[r2SCAN+D3(BJ)] TeSe2 (space group R-3m), +1.5% [1-100] uniaxial strain (remark: without LO-TO splitting): highest zone-center phonon frequency = 217 cm-1
[GGA-PBEsol] LiScC (space group F-43m): elastic constant C44 = 47.32 GPa, Poisson's ratio (Hill average) = 0.250, longitudinal speed of sound in a polycrystal = 8.335 km/s, transverse speed of sound in a polycrystal = 4.814 km/s, elastic Debye temperature = 691.6 K
[r²SCAN] TiPbSe3 (space group P-1): density = 6.302 g/cm³, mean distance to the nearest neighbour = 2.627 Å, lattice constant a = 6.106 Å, lattice constant b = 6.947 Å, lattice constant c = 6.981 Å, mean distance from Ti to its 6 nearest neighbours = 2.569 Å
[GGA-PBEsol] Ga3Zn3SbAs2S3 (space group Cm): longitudinal speed of sound in a polycrystal = 4.872 km/s, transverse speed of sound in a polycrystal = 2.733 km/s, elastic Debye temperature = 323.2 K
[r²SCAN] Ga2SbSe (space group C2/m): volume = 22.1 Å³/atom
[GGA-PBEsol] Sc3AgZn3Si2 (space group P-62m): formation energy = -0.61 eV/atom
[r2SCAN+D3(BJ)] Sc3Ru2Al (space group P4/mmm): volume = 17.1 Å³/atom
[GGA-PBEsol] Zn2Ca3Eu (space group P4mm) (remark: doubtful): density of states within about 0.2 eV of the Fermi level = 1.052 states/eV per atom
[PET-OMAD-S (machine-learned potential)] TaHf3C4 (space group Pmmm): shear modulus (Hill average) = 172.8 GPa, Young's modulus (Hill average) = 421.9 GPa, Poisson's ratio (Hill average) = 0.221, longitudinal speed of sound in a polycrystal = 6.003 km/s, transverse speed of sound in a polycrystal = 3.592 km/s, elastic Debye temperature = 519.0 K
[rVV10] GeBi4Te7 (space group P-3m1), (0001) biaxial strain, ε = -2%: lowest optical phonon at the zone centre (negative if imaginary) = 15.30 cm⁻¹
[r²SCAN] AlBN2 (space group Pmn21): volume = 8.0 Å³/atom
[DFT-LDA] Al2AuAgO4 (space group P-6m2): mean electron effective mass = 0.54 m_e
[PET-OMAD-S+D3(BJ) (machine-learned potential)] PdKRbBr4 (space group Pmmm): formation energy = -1.36 eV/atom
[r²SCAN] Pt8Ru3Fe (space group C2/m) (remark: not the ground state; doubtful): volume = 14.7 Å³/atom
[r²SCAN] ordered Ge0.3Si0.7 (space group R3m): volume = 20.9 Å³/atom
[OFR2] Mg2SiO4 (space group Fd-3m): formation energy = -2.82 eV/atom; vs observed: formation enthalpy = -513.3 kcal/mol (spinel, 298 K)
[MACE-MPA-0 (machine-learned potential)] Al5Rh3Ir2 (space group P4/mmm) (remark: without LO-TO splitting): highest zone-center phonon frequency = 381 cm-1
[Stillinger-Weber (force field)] Cd4S2SeTe (space group I-4): lowest optical phonon at the zone centre (negative if imaginary) = 97.56 cm⁻¹
[GGA-PBEsol] AlIn3P3As (space group R3m): calculated smallest direct gap = 0.902 eV
[OFR2] Sn2Al3RuTi3 (space group P-62m) (remark: doubtful: it includes the strain energy of another functional's geometry): formation energy = -0.33 eV/atom
[MACE-MPA-0 (machine-learned potential)] IrRuZrSc (space group F-43m): longitudinal speed of sound in a polycrystal = 5.116 km/s, transverse speed of sound in a polycrystal = 2.696 km/s, elastic Debye temperature = 347.3 K
[HSE] NiPdGe (space group P4/nmm), -1% [001] uniaxial strain: calculated band gap = 0.00 eV
[r2SCAN+rVV10] CaGeBr4 (space group C2/m), using the CaGeCl4 cell parameters (remark: without LO-TO splitting): highest zone-center phonon frequency = 261 cm-1
[HSE06+D3(BJ)] BeTe (space group P-3m1): calculated smallest direct gap = 3.370 eV; vs observed: BeTe (F-43m): smallest direct gap = 4.1 eV (298 K)
[HSE] ordered GaP0.8Sb0.2 (space group Imm2), (100) biaxial strain, ε = +0.5%: longest distance from Sb to its first shell of neighbours = 2.625 Å, strain normal to the (100) plane = -0.249 %
[r²SCAN] CuTiGe (space group P4/nmm), using the ZrCuGe cell parameters: density of states within about 0.2 eV of the Fermi level = 0.563 states/eV per atom, Drude plasma energy (mean over directions) = 3.822 eV, Drude plasma energy (in the basal plane) = 3.834 eV, Drude plasma energy (along c) = 3.799 eV, resistivity times mean free path, ρλ (mean over directions) = 14.50 10⁻¹⁶ Ω m², resistivity times mean free path, ρλ (in the basal plane) = 14.94 10⁻¹⁶ Ω m²
[r2SCAN+rVV10] NiSrF6 (space group R-3m), (11-20) biaxial strain, ε = -3%: energy relative to the unstrained cell = 10.90 meV/atom, mean in-plane stress, positive in tension = -5.354 GPa
[GGA-PBEsol] CuCaSi2 (space group P63/mmc): phonon-limited resistivity at 300 K = 20.8 μΩ cm
[r²SCAN] PtIr (space group P4/mmm): phonon-limited resistivity at 300 K = 9.1 μΩ cm
[PBE0] SnPbSe2 (space group Cm): calculated band gap = 1.16 eV
[HSE] InMgBr2Cl (space group P4/mmm), under uniaxial strain of +3% in the [110] direction, other dimensions fixed: calculated smallest direct gap = 3.590 eV, energy relative to the unstrained cell = 3.531 meV/atom, uniaxial stress, positive in tension = 1.298 GPa
[DD-PBE0] Al2B3N5 (space group I-4m2): calculated smallest direct gap = 5.150 eV